Simulation summary

| Formula | Symmetry | System | Theory | Remark | Result |
|---|---|---|---|---|---|
| inverse spinel Zn2SnO4 | P4122 | interstitial As atom (As(i)) | HSE06 | a lower state may be missing; the host's gap may be too narrow; this method missed its lab check | (3+/1+) CTL above the VBM 2.87 eV; (3+/1+) CTL below the CBM 0.45 eV |
| gaseous BiH2 | - | name: bismuth dihydride | binary-encounter-Bethe (BEB) theory on G0W0 levels//ωB97X-D3(BJ) | not checked against measurements | total electron-impact ionization cross section at 70 eV 6.06 Å²; total electron-impact ionization cross section at 100 eV 5.41 Å²; total electron-impact ionization cross section at 200 eV 3.80 Å²; total electron-impact ionization cross section at 500 eV 2.03 Å²; total electron-impact ionization cross section at 1000 eV 1.19 Å² |
| p(2×2) asymmetric-dimer phase of clean Si0.5Ge0.5(100) | - | C atom (bonded to 3 H and Si; one of 3 alike) of intact adsorbed SiMe3(NMe2), coverage = 0.82/nm2 | HSE06 ΔSCF on r2SCAN+rVV10 geometries | its lab check passed, but had no case like this; one random arrangement of the alloy | C 1s binding energy (referenced to the vacuum level of the adsorbate-free surface, calibrated to one measured line) 289.61 eV |
| RuCp2 adsorbed on α-cristobalite SiO2(101) with 4.9 Si-H per nm² | - | molecularly adsorbed at 0.61 per nm² | r2SCAN+rVV10 | not checked against measurements | energy of adsorption, negative when adsorption is favorable -0.46 eV |
| amorphous Ga-Zn mixed oxide with a molar Ga-to-Zn ratio of 5:1 | - | O atom (bonded to 2 Ga and 1 Zn; 2.88 Å from the defect) at an O vacancy with two H 2.7 and 4.2 Å away (charge +2; as one H on metal and a hydroxyl; the missing O was bonded to 3 Ga; the metals nearest to the vacant site are Ga at 2.0 Å, Ga at 2.1 Å, Ga at 2.4 Å, Ga at 2.8 Å and Ga at 3.4 Å) | LAK on r2SCAN geometries | such values missed their lab check; a learned potential made the glass; the sign means little, as η is near 1 | ¹⁷O NMR quadrupolar coupling parameter C_Q -4.27 MHz |
| zinc-blende GaSb | F-43m | Sc on Ga's site | DD-RSH-CAM | - | distance between Sc and its nearest neighbor Sb in the 0 charge state 2.74 Å; displacement of Sc from the lattice site in charge state 0 0.20 Å |
| gas-phase protolysis TaH3Cp2 + HCOOH → TaH3(HCOO)Cp + CpH | - | - | ωB97X-D3(BJ) | - | ΔS‡ (298 K, 1 bar, singlet path, vs. separated reactants) -150.6 J/(mol K); ZPE(TS) − ΣZPE(isolated reactants) for the singlet path -12.5 kJ/mol |
| bond scission Rh(CH2CHCH2)(CO)2* → Rh(CO)2* + CH2CHCH2* on Si-terminated MnP-structure RhSi(011) (b < a < c) bearing 12.6 Si per nm² | - | slab area 1.58 × 10⁻¹⁴ cm² per cell | rev-vdW-DF2 | this method missed its lab check on clean surfaces' barriers; an adsorbed state may be short-lived; the search may have missed a lower arrangement of the layer | activation barrier relative to the adsorbed reactant 0.28 eV |
| beta-Ga2O3 | C2/m | Sr on Ga's site, charge +2, spin 3/2, on the Ga site with 6 O at a mean 2.00 Å, about Cs symmetry, nucleus: Ga with 4 O at 1.81 to 1.87 Å, 3.89 Å from the atom with the most spin, mean of 2 alike | DD-PBE0 on HSE06 geometries | a lower, rearranged state exists; a state with opposed spins is lower; the ground state is unsure | atomic spin population (Voronoi partitioning) -0.003 electrons |
| monoclinic HfO2 | P21/c | Si on Hf's site next to Si on Hf's site, net spin 1 μB at charge +1 and 0 μB at charge 0 | r2SCAN | from an extrapolated curve; such values missed their lab check | Franck–Condon energy E_FC in final charge state +1, from the ground-state geometry of initial charge state 0 1.05 eV; S (q = +1, from the q = 0 geometry) 33 |
| adsorbate-free Ge(100) with buckled Ge-Ge dimers in a p(2×2) arrangement | - | intact adsorbed Hf(NMe2)4, coverage = 0.78/nm2 | r2SCAN on r2SCAN+rVV10 geometries | - | ΔE_vac relative to the adsorbate-free surface -1.28 eV |
| bixbyite Y2O3 | - | Au diffusing interstitially, path: the lowest for long-range travel, charge -1 | PBEsol | not checked against measurements | migration energy 1.53 eV |
| unsaturated bond on a C atom bonded to three Si atoms, close to the interface of SiO2 on the polar faces of 4H-SiC, model 3 | - | 0.7 Å into the 4H-SiC from interface 2, the C face, (000-1), of 4H-SiC against SiO2, total charge 0, reaction: C• + H2 → C-H + H | r2SCAN + transition-state theory with a kT/h prefactor | one path at one site in one model; the same calculation in HSE06 missed its lab check | log₁₀ of the forward reaction rate (s⁻¹) including zero-point energy at 125 °C 10.6; log₁₀ of the forward reaction rate (s⁻¹) including zero-point energy at 400 °C 11.8 |
| gaseous RhCl(CO)2 | - | name: dicarbonylchlororhodium | binary-encounter-Bethe (BEB) theory on G0W0 levels//ωB97X-D3(BJ) | not checked against measurements | maximum total electron ionization cross section σ_max 15.1 Å²; electron energy at which the ionization cross section peaks 82 eV |
| amorphous multicomponent oxide with In, Ga and Zn cations in a mole ratio of 2:3:1 | - | O atom (bonded to 2 In and 1 Ga; 2.82 Å from the defect) at interstitial H (charge +1; as a hydroxyl; nearest metals Ga at 2.3 Å, In at 2.6 Å, In at 2.7 Å, In at 2.9 Å and In at 2.9 Å) | r2SCAN | such values missed their lab check; a learned potential made the glass | ¹⁷O NMR quadrupolar coupling parameter C_Q 5.32 MHz; EFG asymmetry parameter η 0.59 |
| cubic TaN | Fm-3m | free-standing 2.2 nm thick (100) film, 10-atomic-layer-thick film | RPBE on rescaled r2SCAN geometries | this method missed its lab check on elements' work functions | work function 2.99 eV |
| N on Si's site near the interface of pseudomorphic Si0.75Ge0.25 on Si(001) | - | 7.2 Å into the Si from interface 1, at a site bonded to 4 Si | r2SCAN | one site in one model; shallow levels aren't counted | equilibrium charge state with E_F = E_VBM of Si0.75Ge0.25 0.00 e; stable charge state at the CBM of Si0.75Ge0.25 -1 e |
| wurtzite GaN | P63mc | As on N's site next to Ca on Ga's site, charge +2, spin 1/2, about C1 symmetry, nucleus: Ga with 3 N at 1.91 to 1.93 Å and 1 As at 2.36 Å, 2.36 Å from the atom with the most spin | DD-PBE0 on HSE06 geometries | - | ⁶⁹Ga nuclear quadrupole coupling eQV_zz/h 25.5 MHz; atomic spin population (Voronoi partitioning) 0.031 electrons |
| glassy InGaZnO4 | - | In atom (bonded to 4 O and 1 H; to 6 O without the defect; 1.91 Å from the defect) at an O vacancy with one H 4.0 Å away (charge -1; as H on metal; the missing O was bonded to 1 In, 1 Ga and 1 Zn; the metals nearest to the vacant site are Ga at 1.4 Å, In at 1.7 Å, Zn at 2.2 Å, Zn at 3.3 Å and In at 3.5 Å) | HSE06 on r2SCAN geometries | such values missed their lab check, which had only other elements; a learned potential made the glass; metals trap two of the electrons, and in HSE06 such forms are almost never as stable as charge +1 | ¹¹⁵In NQCC (C_Q) 126 MHz |
| Nb2N | P-31m | Sn on Nb's site | PBEsol on r2SCAN geometries | not checked against measurements | solution energy of Sn relative to bulk Sn and bulk Nb 3.13 eV |
| Ge–O bond cleavage in Ge(OH)3-OSiH3 (a cluster model of SiGe oxide) by HF in aqueous solution | - | associative pathway, 4 additional explicit waters, etchant concentration 1 mol/L | PBE0-D3(BJ)/SMD//B3LYP-D4 | this method missed its lab check | ΔG‡ at 25 °C (maximum rise in G from the reactants or any prior minimum) 39.1 kJ/mol; log10 k (Eyring, per bond, k in s⁻¹, 25 °C, 1 M etchant) 6.0 |
| layered hexagonal AlN co-doped with 16.7 cat% Ca and 16.7 cat% Zr, held flat | - | lattice-matched in plane to wurtzite (0001), biaxially strained by +2%, one SQS supercell (Al32Ca8Zr8N48) | r2SCAN+rVV10 | - | Q_Bader(Al), mean 2.50 e; Q_Bader(Ca), mean 1.39 e; Q_Bader(Zr), mean 2.29 e; Q_Bader(N), mean -2.28 e |
| CuCl(110) | - | reaction Cu* + Cl* + CH3OH(g) → Cu vacancy + Cu(OCH3)(g) + HCl(g) at a top Cu atom (originally bonded to 3 Cl), 1.60 nm² cell | HSE06-D3(BJ)//r2SCAN+rVV10 | r2SCAN+rVV10 missed its lab check on which materials etch; the whole slab distorted, so it may not be the real surface | energy of the overall reaction per atom removed 4.40 eV |
| reaction SiH4* → SiH3* + H* on Si-terminated PtSi(011) (axes b < a < c) precovered with 17.7 Pt per nm² | - | slab area 1.58 × 10⁻¹⁴ cm² per cell | r2SCAN+rVV10//rev-vdW-DF2 | the same calculation in rev-vdW-DF2 missed its lab check on clean surfaces' barriers; an adsorbed state may be short-lived; it may split as it lands; the saddle has no imaginary mode on a rigid slab | activation barrier relative to the adsorbed reactant 0.05 eV |
| near-interface N_O plus H in an a-Al2O3/a-In3GaZn2O8 stack | - | d_int = 0.1 Å (in a-In3GaZn2O8, from interface #1) | r2SCAN | one site in one model; the glass itself may hold the carrier; the passivant doesn't stay bonded at the defect; includes a wider rearrangement of the stack; its depth differs with its charge; the same calculation in HSE06 missed its lab check | +5/0 CTL referenced to the VBM of amorphous In3GaZn2O8 0.86 eV |
| the reaction Hf(cyclo[CCHCHCHCH])(NH)Cl* → Hf(cyclo[CCHCHCHCH])Cl* + NH* on Hf/N-terminated HfN(100) | - | - | RPBE//rev-vdW-DF2 | this method puts whole depositions too far uphill | reaction energy E_rxn, non-interacting separate adsorbates 1.41 eV |
| tetragonal VAl3 | I4/mmm | tI8 D0₂₂, shear loading on (001) toward [010], all other stresses relaxed | r2SCAN | - | volume strain ε_V under 21% applied shear strain 3.8 % |
| amorphous Ga-Zn mixed oxide with a molar Ga-to-Zn ratio of 1:1 | - | H atom (neighbours Zn at 1.69 Å (which has 3 O), Ga at 1.70 Å (3 O); nearest O at 2.59 and 2.82 Å) at an O vacancy holding one H (charge 0; as H on metal; the missing O was bonded to 2 Ga and 2 Zn; nearest metals Zn at 1.8 Å, Ga at 2.1 Å, Zn at 2.6 Å, Ga at 2.8 Å and Zn at 3.1 Å) | LAK on r2SCAN geometries | a learned potential made the glass; it may ionize in a larger cell; this form is never the stable one in HSE06 | N_s↑ − N_s↓ in the atom's PAW sphere 0.002 electrons |
| Al(CH3)2I adsorbed on Al-terminated D023-ZrAl3(110) | - | - | rev-vdW-DF2 | some starts fell apart, so it may be short-lived | change in zero-point energy upon adsorption 0.01 eV; sum of net atomic Bader charges over the adsorbate -0.99 e; work-function difference between the surface with and without the adsorbate, one adsorbate per 1.47 nm² 0.12 eV; wavenumber of the stiffest harmonic adsorbate mode 3001 cm^-1 |
| bare Ir(111) | - | surface Ir atom (bonded to 9 Ir, and to Si of the adsorbate; 0.1 Å above the adsorbate-free surface's top heavy atom) beside intact adsorbed SiH3, coverage 0.98 per nm² | r2SCAN on r2SCAN+rVV10 geometries | at best metastable, as a reacted form is lower | ground-state Bader charge of Ir -0.57 e; Bader charge of Ir with the core hole (hole charge included) -0.69 e |
| triclinic Ge4SeS3 | P-1 | interstitial B atom (B(i)), alloy with an ordered atomic arrangement | DD-RSH-CAM | a lower state may be missing; this method missed its lab check | (3+/1+) CTL above the VBM 0.42 eV; (3+/1+) CTL below the CBM 1.15 eV; (2-/3-) CTL above the VBM 1.14 eV; (2-/3-) CTL below the CBM 0.43 eV |
| unsupported 6-cation-layer ZrO2 (101) slab cleaved from the tetragonal P42/nmc phase | - | indexed on a 3.6 × 3.6 × 5.2 Å cell, with 2 H2O taken up on each face, doped with 2 Al for Zr and 1 O vacancy per 45 Å² cell, dopants in the second cation layer | LDA on r2SCAN+rVV10 geometries | not checked against measurements; includes a lasting rearrangement of the host | Al solution energy referenced to α-Al2O3 and m-ZrO2 0.707 eV per Al |